We ran optPBE-vdW on Co4Al3Si in P4/mmm (at 10 GPa) and found that its D(E) averaged from about 0.2 eV below to about 0.2 eV above EF is 0.505 states/eV per atom, its electron spin polarization in an energy window around EF is 22.39 %, its highest spin moment of any atom is 0.458 μB, its MAE per atom (> 0 for easy axis) is 0.000 meV per atom, its MAE density (easy axis if positive) is 0.006 MJ/m³ and its orbital part of the moment on the most strongly magnetic element is 0.007 μB.

When CoPtAg2Al4 in P4mm is calculated with GGA-PBEsol, the D(E) averaged from about 0.2 eV below to about 0.2 eV above EF is 0.324 states/eV per atom, the electron spin polarization in an energy window around EF is -3.00 %, the highest spin moment of any atom is 0.593 μB, the MAE per atom (> 0 for easy axis) is 0.000 meV per atom, the MAE density (easy axis if positive) is -0.005 MJ/m³ and the orbital part of the moment on the most strongly magnetic element is 0.020 μB.

When Ba4Zr3Se10 in I4/mmm is calculated with r²SCAN, the volume is 30.1 Å³/atom.

When NbPt in Pnma is calculated with GGA-PBEsol, the D(E) averaged from about 0.4 eV below to about 0.4 eV above EF is 0.724 states/eV per atom, the Voigt–Reuss–Hill shear modulus is 70.81 GPa, the VRH Young's modulus is 193.6 GPa, the ν (Hill average) is 0.367, the longitudinal wave speed cL in a polycrystal is 4.784 km/s and the transverse elastic wave velocity in the polycrystal is 2.193 km/s.

We ran GGA-PBEsol on U3Si in I4/mcm (+3.6% biaxial strain in the (100) plane) and found that its D(E) averaged from about 0.2 eV below to about 0.2 eV above EF is 2.380 states/eV per atom, its E_strained − E_unstrained is 45.34 meV per atom and its half-trace of the in-plane stress tensor (compression negative) is 10.05 GPa.

When TiIr5 in F-43m (on the lattice of TiCo5) is calculated with GGA-PBEsol, the D(E) averaged from about 0.2 eV below to about 0.2 eV above EF is 0.908 states/eV per atom, the Voigt–Reuss–Hill shear modulus is 306.3 GPa, the VRH Young's modulus is 833.5 GPa, the elastic constant C11 is 1342 GPa, the elastic constant C12 is 823.8 GPa and the elastic constant C44 is 342.4 GPa.

We ran r²SCAN+D4 on C18H16O4S2 in P21/c and found that its electron effective mass m* is 8.12 mₑ.

We ran HSE on Li2SnI4 in P-1 (P-1 order) (remark: doubtful: it includes the strain energy of another functional's geometry) and found that its energy relative to the ordered C2/m structure is -1.337 meV per atom.